Computed values

crystal & symmetry & functional & formation energy per atom [eV/atom] \\
\hline
orthorhombic TaTi$_2$ & Cmmm & DFT (r2SCAN) & 0.13 \\